Simulation summary

TiHf4NbC6 (space group P3m1), substitutional Zr on the Hf site (site 1 of 4), 1 in 16 | hybrid DFT (HSE06) | energy of substitution 0.1 eV
MgZr3N4 (space group I4/mmm), substitutional As on the N site (next to 2 Mg and 4 Zr), 1 in 20 | DFT (PBEsol) | energy of substitution 4.5 eV